First-principles data

compound  case  functional  remark  −E_form per atom of the adsorbed cluster, relative to isolated adatoms (positive = stable) [eV]  ΔE for detaching one adatom to infinite separation on the surface [eV]  E_form per atom (vs. bulk metal) [eV]  binding energy per atom relative to free atoms (positive = bound) [eV]  E_frag (4 + 2 atoms, fragments adsorbed) [eV]  E_frag (3 + 3 atoms, fragments adsorbed) [eV]
Mo_6 cluster on TiN(111) with NH at 100% of the next-layer N sites  minimum-energy configuration found, non-reacted with the surface  PBEsol  the same calculation in r2SCAN+rVV10 missed its lab check; rests on an intact structure that is metastable against reacting with the surface; an idealized termination  0.69  0.62  2.27  4.85  0.83  2.06